Computed values

iPrOH adsorbed on bare RuAl(110), molecularly adsorbed at 1.00 per nm² by vdW-DF2 => shortest bond from adsorbate O to surface Ru 2.43 Å
further O atom added to Ru(0001) with an existing O coverage of 7.9 atoms nm⁻², slab area 1.02 × 10⁻¹⁴ cm² per cell by rev-vdW-DF2 => shortest bond from adsorbate O to surface Ru 1.97 Å
iPrOH adsorbed on bare RuO2(110), molecularly adsorbed at 0.85 per nm² by rev-vdW-DF2 => shortest bond from adsorbate O to surface Ru 2.14 Å
H2O adsorbed on Ru/Si-terminated CsCl-type RuSi(110) by rev-vdW-DF2 => shortest bond from adsorbate O to surface Ru 2.35 Å, O-H bond length within the adsorbate 0.98 Å